Computed values

When Pb3Si5 (space group I-42m) is calculated with HSE06 (remark: doubtful), the calculated band gap is 0.25 eV.